First-principles data

Q: What does r2SCAN give for NbMo2Pt2Si6 (Cm)?
A: The DOS within ~0.4 eV of EF is 0.463 states/eV per atom, the Hill shear modulus is 74.94 GPa, the VRH Young's modulus is 199.0 GPa, the ν (Hill average) is 0.328, the longitudinal sound velocity vl (polycrystalline) is 5.761 km/s and the isotropic aggregate VS is 2.915 km/s.

Task: estimate the PBEsol result for rhombohedral neodymium oxyfluoride(0001) surface (6.5 Å film).
Answer: surface formation energy 0.95 J/m^2

Task: estimate the PBEsol result for Co3PtNi2 (No. 156).
Answer: bulk modulus K 238 GPa

Q: What does rVV10 give for the Au_Ta defect (site 1 of 2) in TaSe3 (tantalum triselenide) (No. 11) (1 in 12)?
A: The substitutional energy is 4.15 eV.

Task: estimate the r2SCAN result for the Ti_Hf defect in HfPd2Cu (No. 59) (1 in 8).
Answer: substitutional energy 0.50 eV

Task: estimate the LDA result for Cs2TlMnCl6 (Fm-3m).
Answer: total magnetic moment per atom 0.40 μB per atom

Q: What does rMS-RPBEl give for Fe8Si (No. 139)?
A: The total magnetic moment per atom is 0.95 μB per atom.

Q: What does r2SCAN give for the Si_Sb defect (site 1 of 2) in FrRbSb3 (No. 69) (1 in 18) (remark: doubtful: the moment doesn't fit the electron count, so bands are partly filled on this k-mesh)?
A: The calculated maximum bandgap in the neighbourhood of the Fermi energy is 0.356 eV and the calculated HOMO-LUMO gap is 0.000 eV.

Task: estimate the DSH result for Cd substituting for Ag in Ag2HgO4 (I41/a) (1 in 8) (remark: doubtful).
Answer: calculated maximum bandgap in the neighbourhood of the Fermi energy 1.489 eV and calculated HOMO-LUMO gap 1.489 eV

Q: What does SCAN give for Mg2Ni3Si Laves phase?
A: The DOS within ~0.4 eV of EF is 0.412 states/eV per atom.

Task: estimate the HSE06 result for Cs2OsCl5Br(100) surface (No. 107) (10.9 Å film).
Answer: total magnetic moment per atom 0.22 μB per atom

Q: What does r2SCAN give for the Mn_Ta defect in TiTaRuCo (No. 47) (1 in 8)?
A: The lattice parameter a is 3.065 Å, the lattice parameter b is 4.327 Å, the unit cell dimension c is 4.372 Å, the ⟨dNN⟩ (dopant site, 8-fold coordination) is 2.673 Å and the change in average atomic volume is -0.931 %.

Task: estimate the PBEsol result for MoCo2Ni (No. 119).
Answer: V/N 11.3 Å^3/atom

Q: What does PET-MAD-S 1.6 (machine-learned potential) give for Ba2Pt3Zn6(10-10) surface (No. 189) (13.5 Å film)?
A: The surface formation energy is 0.69 J/m^2.

Task: estimate the HSE06 result for the Va_I[0] defect (next to 1 I and 3 Sr) in SrI4 (No. 2) (30-atom cell).
Answer: average displacement of first-nearest-neighbor atoms away from the defect site 0.049 Å and maximum displacement of a host atom from its unrelaxed position 1.046 Å

Task: estimate the HSE06 result for Ti4In3(0001) surface (No. 176) (11.8 Å film).
Answer: calculated E_gap 0.00 eV

Task: estimate the PBEsol result for the (010) surface of Na4TlI5 (Immm) (13.2 Å film).
Answer: calculated lowest direct bandgap 3.401 eV

Task: estimate the rev-vdW-DF2 result for TiBrCl (No. 8) (remark: doubtful: it relaxed to a cell whose proportions differ from the given one's by over 8%).
Answer: V/N 20.9 Å^3/atom

Q: What does HSE06 give for the Va_Cu[0] defect (site 2 of 2) in ordered Cu3In0.5Ga0.5 (No. 187) (24-atom cell)?
A: The DOS within ~0.4 eV of EF is 0.264 states/eV per atom.

Q: What does HSE06 give for HfNi2Si2(100) surface (No. 129) (5.5 Å film)?
A: The workfunction is 4.61 eV.

Task: estimate the HSE06 result for Ta2W2Mo (R-3m).
Answer: DOS within ~0.4 eV of EF 0.494 states/eV per atom

Q: What does HSE06 give for MgHfTiO5 (Cmc21)?
A: The 50th-percentile optical transition energy is 9.599 eV.

Task: estimate the HSE06 result for Au substituting for Rh (next to 4 Rh, 8 Ti and 2 V) in Ti6VRh5 (C2/m) (1 in 15).
Answer: DOS within ~0.4 eV of EF 0.571 states/eV per atom

Q: What does HSE06 give for the Rh_W defect in hexagonal tungsten disilicide (1 in 9)?
A: The substitutional energy is 0.83 eV.